{"formula": "an extra Mg atom in amorphous Ga2O3", "case": "charge +2, mean over cells", "xc": "r2SCAN", "remark": "a learned potential made the glass", "Bader charge of Mg (at the transition state of migration) [e]": 1.75, "net spin moment (at the transition state of migration) [μB]": 0.0, "distance from Mg to its nearest atom (at the transition state of migration) [Å]": 1.92, "strain energy of the glass (at the transition state of migration) [eV]": 4.10}
{"formula": "an extra Mg atom in amorphous La2O3", "case": "charge +2, mean over cells' lowest sites", "xc": "r2SCAN", "remark": "a learned potential made the glass", "Bader charge of Mg [e]": 1.73, "net spin moment [μB]": 0.0}